First-principles data

transition-state theory on rev-vdW-DF2//r2SCAN+rVV10 predicts that the reaction OH* + PhCOOH → C7H5O2* + H2O (PhCOOH = benzoic acid) on a-HfO2 slab with 6.7 surface OH per nm² (1.19 nm² supercell, gas pressure 10 Pa) (remark: this method missed its lab check on sticking probabilities; no saddle was found; one patch of a glass that a learned potential made; other bonds change too; the product can fall back, so it assumes a further step that takes 1 s; with estimated vibrations) has a log10 of the net turnover frequency in s⁻¹ at 150 °C, neglecting competing reactions of -0.9, a log10 of the net turnover frequency in s⁻¹ at 250 °C, neglecting competing reactions of -0.2, a log10 of the net turnover frequency in s⁻¹ at 350 °C, neglecting competing reactions of 0.1 and a log10 of the net turnover frequency in s⁻¹ at 450 °C, neglecting competing reactions of 0.3.

transition-state theory on optB88-vdW//r2SCAN+rVV10 gives the reaction MoCl5 → MoCl4* + Cl* at a full inhibitor layer of aniline (bound by aniline → C6H6N* + H*; 2.7 per nm²) on bare NiSi(010), in the setting Pnma, whose b is the shortest axis (1.13 nm² cell, gas at 10 Pa) (remark: not checked against measurements; an unconfirmed saddle; the product can fall back, so it assumes a further step that takes 1 s; the slab has a lower form; with estimated vibrations) a log10 of the net turnover frequency in s⁻¹ at 250 °C, neglecting competing reactions of -0.6, a log10 of the net turnover frequency in s⁻¹ at 400 °C, neglecting competing reactions of -0.4 and a log10 of the net turnover frequency in s⁻¹ at 550 °C, neglecting competing reactions of -0.8.